Compound, Symmetry, Case, Theory, Ionization energy calculated with the slab's functional [eV], Electron affinity calculated with the slab's functional [eV]
zinc-blende AlP, F-43m, (110) surface, r²SCAN+rVV10, 5.96, 4.09